Calculations on intermetallic La<sub>3</sub>ScNi<sub>8</sub> in R3m with DFT-r2SCAN yield a states at the Fermi level per eV per atom of its element (La 5d) of 0.35, a states at the Fermi level per eV per atom of its element (La 4f) of 0.053, a states at the Fermi level per eV per atom of its element (Sc 3d) of 0.51 and a states at the Fermi level per eV per atom of its element (Ni 3d) of 0.36.

Calculations on intermetallic Cu<sub>4</sub>Au<sub>5</sub>Ga<sub>2</sub> in C2/m with DFT-r2SCAN yield a colour CIELAB (L*) of 85, a colour CIELAB (a*) of 4, a colour CIELAB (b*) of 6 and a colour CIELAB (C*) of 7.